First-principles data

At the rev-vdW-DF2 level, In substituting for one Ti atom 2.8 Å beneath the Si/Ti-terminated (131) surface of C54 TiSi2 (a < b < c setting) shows a height of In above the clean surface's top atoms of -2.76 Å, a displacement of In from the lattice site of 0.08 Å, a distance from In to the nearest Si of 2.72 Å, a distance from In to the nearest Ti of 3.09 Å, a Bader charge of In of 0.25 e and a largest displacement of a host atom of 0.70 Å.